Computed values

Task: estimate the optB88-vdW//rev-vdW-DF2 result for *AlCl2 + *NiCl2 → *AlCl3 + *NiCl on Al-terminated NiAl(100) (remark: this method puts whole depositions too far uphill).
Answer: energy change of the surface reaction, each species adsorbed on its own -0.18 eV

Q: What does optB88-vdW//rev-vdW-DF2 give for NH<sub>3</sub>* → NH<sub>2</sub>* + H* on Rh(111) already carrying 3.0 × 10¹⁴ PF<sub>3</sub>/cm² (A = 1.01 nm²) (remark: not checked against measurements)?
A: The energy change of the surface reaction, each species adsorbed on its own is 0.28 eV.

Task: estimate the rev-vdW-DF2 result for the AlCl2I* → AlClI* + Cl* step on the (001) face of Al/Cu-terminated η2-CuAl, indexed with b < c < a (remark: this method puts whole depositions too far uphill).
Answer: energy change of the surface reaction, each species adsorbed on its own 0.07 eV

Task: estimate the rev-vdW-DF2 result for the reaction SiFI2* → SiFI* + I* on Si-terminated HfSi(210) (axes b < c < a) (remark: not checked against measurements).
Answer: energy change of the surface reaction, each species adsorbed on its own 0.05 eV

Task: estimate the RPBE//rev-vdW-DF2 result for the reaction [CH3][N]1[SiH]2[N]([CH3])[C]12[CH3]* → cyclo[C(CH3)(NCH3)N(CH3)SiH]* on Ni(111) (remark: not checked against measurements).
Answer: energy change of the surface reaction, each species adsorbed on its own 1.78 eV

Q: What does RPBE//rev-vdW-DF2 give for bond cleavage in HCOOH* yielding HCOO* and H* on the (10-15) facet of Ru after preadsorption of 1.8 C5H4Et per nm² (A = 1.69 nm²) (remark: not checked against measurements; an adsorbed state may be short-lived)?
A: The energy change of the surface reaction, each species adsorbed on its own is -1.15 eV.

Q: What does r2SCAN+rVV10//rev-vdW-DF2 give for the reaction Ti(N(CH3)2)2Cl2* → Ti(CH3NCH2)(N(CH3)2)Cl2* + H* on Si/Ti-terminated Ti5Si3(0001) (remark: this method puts whole depositions too far uphill; run without spin, with rev-vdW-DF2's change with spin added; the program warned about an electronic state)?
A: The energy change of the surface reaction, each species adsorbed on its own is -1.22 eV.

Task: estimate the r2SCAN+rVV10//rev-vdW-DF2 result for the transfer of one hydrogen atom from HCOOH* to the surface, leaving COOH*, on Mo(321) initially covered with 2.4 Cp rings/nm² (A = 1.67 nm²) (remark: not checked against measurements; the layer has a lower arrangement that the search missed).
Answer: energy change of the surface reaction, each species adsorbed on its own -0.36 eV

Task: estimate the r2SCAN+rVV10//rev-vdW-DF2 result for the reaction Hf(N(CH3)2)3Cp(NH)* + H* → Hf(N(CH3)2)2Cp(NH)* + HN(CH3)2* on Hf/N-terminated HfN(100) (remark: this method puts whole depositions too far uphill).
Answer: energy change of the surface reaction, each species adsorbed on its own 0.35 eV

Q: What does r2SCAN+rVV10//rev-vdW-DF2 give for the reaction CH3C(C)CH3* → CH3C(C)CH2* + H* on Al/Ru-terminated RuAl(110) (remark: not checked against measurements; the slab's lower magnetic state isn't used)?
A: The energy change of the surface reaction, each species adsorbed on its own is -0.42 eV.

Q: What does r2SCAN+rVV10 give for the etch step (*Ge)3GeH + F2(g) → (*Ge)2GeHF + *GeF (F2 breaking the Ge-Ge back bond) on Ge(111) surface with each topmost Ge atom bonded to one H atom (in-plane cell area of 1.25 nm²) (remark: not checked against measurements)?
A: The relative energy of the product (separated reactants = 0) is -5.34 eV.

Q: What does RPBE//rev-vdW-DF2 give for H transfer from adsorbed CH<sub>2</sub>CH to the Si/Ti-terminated C54-TiSi<sub>2</sub>(131) surface (unit cell with a < b < c) to give C<sub>2</sub>H<sub>2</sub>* and H* (remark: not checked against measurements)?
A: The energy change of the surface reaction, each species adsorbed on its own is 0.15 eV.

Task: estimate the r2SCAN+rVV10//rev-vdW-DF2 result for PF<sub>3</sub>* → PF<sub>2</sub>* + F* on the Ni/Si-terminated NiSi(010) surface (lattice parameters b < a < c) (remark: not checked against measurements).
Answer: energy change of the surface reaction, each species adsorbed on its own -1.21 eV

Task: estimate the optB88-vdW//rev-vdW-DF2 result for the reaction ZrCpCl2* → ZrCpCl* + Cl* on Al-terminated D023-ZrAl3(110) (remark: this method puts whole depositions too far uphill).
Answer: energy change of the surface reaction, each species adsorbed on its own -0.17 eV

Task: estimate the optB88-vdW//rev-vdW-DF2 result for CCHCHCHCHC* dissociation to CCHCHCCHC* and H* on Mo/Si-terminated t-MoSi<sub>2</sub>(110) (remark: not checked against measurements).
Answer: energy change of the surface reaction, each species adsorbed on its own 0.16 eV

Q: What does RPBE//rev-vdW-DF2 give for CH<sub>3</sub>C(CH)(O)O* → CH<sub>3</sub>C(C)(O)O* + H* on Ir(100) (remark: not checked against measurements)?
A: The energy change of the surface reaction, each species adsorbed on its own is 0.03 eV.

Task: estimate the PBE0-D3(BJ) on r2SCAN+rVV10 geometries result for the reaction Sr-O + HCl → Sr-Cl + H-O of one molecule with one Sr-O bond in amorphous SrTiO3 (at one 2.5 Å bond picked as typical, with the attacked Sr bonded to 8 O, and the leaving O to 1 Ti and 3 Sr at angles of 94°, 106° and 114° to the bond) (remark: the same calculation in r2SCAN+rVV10 missed its lab check on reaction energies; a learned potential made the glass; other bonds change too; the search is unsure in glasses with a metal; the molecule falls apart with no barrier; the attacked bond doesn't fully break).
Answer: E(product) − E(empty glass) − E(free molecule) -0.51 eV

Task: estimate the r2SCAN+rVV10 result for the etch step (*Si)2SiBr2 + HBr(g) → (*Si)SiBr3 + *SiH (HBr breaking the Si-Si back bond; once the site has reacted with 1 HBr) on Si(111) surface with each topmost Si atom bonded to one H atom (in-plane cell area of 1.15 nm²) (remark: not checked against measurements; other bonds change too).
Answer: relative energy of the product (separated reactants = 0) 1.27 eV

Q: What does rev-vdW-DF2//r2SCAN+rVV10 give for the reaction O-H* + TiCl4 → O-TiCl3* + HCl (first ligand exchange) on GaN(0001) with three quarters of the topmost Ga atoms bearing OH and the remaining quarter bearing H<sub>2</sub>O (surface supercell of 1.05 nm²) (remark: not checked against measurements; the polar slab has an unscreened field)?
A: The reaction energy at the most stable site found, from separated reactants to separated products is -0.94 eV.

Q: What does rev-vdW-DF2//r2SCAN+rVV10 give for the ligand transfer F* + B(CH3)3 → CH3* + BF(CH3)2, which hands CH3 to a top Mg atom (originally bonded to 5 F) on (110) MgF<sub>2</sub> surface (cell area 1.58 nm²) (remark: not checked against measurements; the product has a lower form)?
A: The energy change of reaction, separated reactants to products after desorption is 2.30 eV and the ΔE<sub>des</sub> of the gaseous product is 0.98 eV.

Q: What does r2SCAN on r2SCAN+rVV10 geometries give for the reaction Ge-Se + HCl → Ge-Cl + H-Se of one molecule with one Ge-Se bond in amorphous GeSe (at one 2.48 Å bond picked for a low product, with the attacked Ge bonded to 2 Se and 2 Ge, and the leaving Se to 2 Ge at an angle of 86° to the bond) (remark: the same calculation in r2SCAN+rVV10 missed its lab check on reaction energies; a learned potential made the glass; other bonds change too; the molecule splits at another bond first)?
A: The E(product) − E(empty glass) − E(free molecule) is 0.14 eV.

Q: What does r2SCAN+rVV10//rev-vdW-DF2 give for the reaction SiH<sub>4</sub>* → SiH<sub>3</sub>* + H* on Si-terminated MnP-type RhSi(011) (axes b < a < c) precovered with 8.8 Cl per nm² (A = 1.58 nm²) (remark: not checked against measurements)?
A: The energy change of the surface reaction, each species adsorbed on its own is -1.26 eV.

Q: What does optB88-vdW//rev-vdW-DF2 give for the reaction HF* + O* → OH* + F* on Al/Cu-terminated θ-CuAl2(101) (remark: not checked against measurements)?
A: The energy change of the surface reaction, each species adsorbed on its own is -0.78 eV.

Task: estimate the r2SCAN+rVV10//rev-vdW-DF2 result for SiH<sub>4</sub>* + F* → SiH<sub>3</sub>* + HF* on Si-terminated Mo<sub>3</sub>Si(110) with a F precoverage of 17.7 per nm² (A = 1.35 nm²) (remark: not checked against measurements; the surface itself rearranges; it may split as it lands; the layer rearranges into a higher form than its reference, and a lower one may exist).
Answer: energy change of the surface reaction, each species adsorbed on its own 1.61 eV